DFT results

Sr2ZrTaO6 (P-1), neutral missing O atom (site 3 of 3), 30-atom cell by MS-B86bl => density of states within about 0.4 eV of the Fermi level 0.269 states/eV per atom
Ag2V2TiS6(110) (C2/m), 9.5 Å film by OFR2 (remark: doubtful: it includes the strain energy of another functional's geometry) => surface energy 0.47 J/m2
AuPS2 (Pm), sheet, 3 layers by MS-PBEl => computed smallest direct gap 0.871 eV
Pd8AgTe2 (C2/m), (110) surface, 7.8 Å film by GGA-PBEsol => computed band gap 0.00 eV
Sc2Se3 (C2/m), Cl atom occupying a Se lattice site (site 1 of 2), 1 in 18 by HSE => computed widest gap near the Fermi level 1.504 eV, computed gap between filled and empty levels 0.000 eV; vs observed: undoped Sc2Se3 (Fddd): band gap = 2.13 eV
CaZnPb(10-10) (P63mc), 12.2 Å film by r²SCAN => density of states within about 0.2 eV of the Fermi level 0.398 states/eV per atom
Ni7AgAu4In4 (P-43m) by r²SCAN => density of states within about 0.4 eV of the Fermi level 0.579 states/eV per atom
beta-MgMoO4, Ag atom occupying a Mo lattice site (site 1 of 2), 1 in 4 by mBJ => net spin moment of the cell 3 μB, largest spin moment on one atom 0.753 μB
Rb2PdH4 (I4/mmm) by r²SCAN => shear modulus (Hill average) 6.69 GPa, Young's modulus (Hill average) 17.38 GPa, elastic constant C11 21.20 GPa, elastic constant C12 9.63 GPa, elastic constant C13 9.98 GPa, elastic constant C33 29.00 GPa
Sc2RuSn(110) (P4/mmm), 9.1 Å film by DFT-LDA => work function 4.18 eV
Ca2Ga2O5 (Ima2), Ge atom occupying an O lattice site (4-fold site), 1 in 20 by AM05 => net spin moment of the cell 2 μB, largest spin moment on one atom 0.675 μB
B19 TiAu (Pmma), (100) surface, 13.8 Å film by AM05 (remark: doubtful) => work function 3.91 eV
Ba2V3O9 (P21), Cr atom occupying a vanadium lattice site (site 3 of 3), 1 in 6 by GGA-PBEsol => computed gap between filled and empty levels 0.248 eV
TiSb3P (Pm) by HSE (remark: doubtful: the cell and its end members may not have kept one structure) => energy of mixing from TiP4 and TiSb4 in the Cmmm structure 46.76 meV/atom
ZrTi4NbN6 (P2/m), neutral missing Ti atom (site 2 of 2), 24-atom cell, from the pure elements by rSCAN (remark: doubtful: it includes the strain energy of another functional's geometry) => formation energy 2.70 eV
Cu6Ru6NbIr3 (P3m1) by DFT-LDA => density of states within about 0.4 eV of the Fermi level 0.809 states/eV per atom
Ba2Al3 (P-1), Sn atom occupying an Al lattice site (site 1 of 2), 1 in 18 by r²SCAN => lattice constant a 6.927 Å, lattice constant b 6.929 Å, lattice constant c 7.853 Å, mean distance from the doped site to its 4 nearest neighbours 2.925 Å, change in volume per atom 0.843 %
Y2RhSi2(100) (P4/mbm), 9.7 Å film by r²SCAN => density of states within about 0.2 eV of the Fermi level 0.703 states/eV per atom
BaMgS2, (001) film, about 9 Å thick (on the ordered crystal's own axes), with Ca for the outermost Ba by GGA-PBEsol => electron affinity 2.92 eV
Ca3Au2Zn2Sb4 (P-3m1) by r²SCAN => density of states within about 0.4 eV of the Fermi level 0.126 states/eV per atom
BaNi2Ge(11-20) (R-3m), 4.1 Å film by r2SCAN+rVV10 => work function 2.96 eV
ScMnSi, (100)-oriented film, about 8 Å thick (on the ordered crystal's own axes) by r²SCAN => net magnetic moment 1.11 μB/atom
Y3RhAg2Ga3 (P-62m) by WC => density of states within about 0.4 eV of the Fermi level 0.771 states/eV per atom
InGa7PSb7 (Cm) by PBE0 => computed widest gap near the Fermi level 1.376 eV, computed gap between filled and empty levels 1.376 eV
Ba3Sr4 (I4/mmm), (101) surface, 14.2 Å film by r2SCAN+D4 => work function 2.45 eV
InGa4NAs4(010) (Cm), 7.8 Å film by r2SCAN+D3(BJ)-ATM => computed band gap 1.43 eV
TlGaF6 (R-3) by DFT-LDA => computed widest gap near the Fermi level 2.814 eV, computed gap between filled and empty levels 2.814 eV
In2Ga4BP7 (Cm), Si atom occupying an In lattice site (site 2 of 2), 1 in 4 by SevenNet-l3i5 (machine-learned potential) => substitution energy -0.26 eV
cubic ZrV2O7 (Pa-3), La atom occupying a Zr lattice site, 1 in 4 by r²SCAN => substitution energy 2.88 eV
Ga2AlSb3(100) (Cmc21), 19.4 Å film by HSE => mean distance to the nearest neighbour 2.645 Å, distance between the film's outermost nuclei 17.80 Å, shortest distance between two atoms 2.610 Å
Yb9Si13Ge2 (R3), far pair by r²SCAN => lattice constant a 11.46 Å, lattice constant c 12.48 Å, shortest distance between the two Ge atoms 4.158 Å
RhCu5Al6 (Cmmm) by GGA-PBEsol (remark: without LO-TO splitting) => highest zone-center phonon frequency 366 cm-1